AuPd2Sn in P4/mmm, cell parameters taken from AuAg2Sn by r²SCAN → product of resistivity and electron mean free path in the ab plane 14.88 10⁻¹⁶ Ω m², ρλ along the c-axis 9.028 10⁻¹⁶ Ω m²
Sb4GaNAs4 in I-4 by rev-vdW-DF2 → lowest optical-branch frequency at the BZ center (negative for an imaginary mode) 60.45 cm-1
CaGeTe2 in R-3m, at 3 GPa by PBEsol (remark: without LO-TO splitting) → ω_max(Γ) 212 cm-1
Mn3FeAu2C2 in Pm by r2SCAN+rVV10 → magnetization M 1.3 Bohr magnetons per atom